Simulation summary

YGeSe (space group P4/nmm) was studied in DFT-r2SCAN, where its dip position in the reflection spectrum equals 440 nm and its reflectivity at the dip equals 25 %.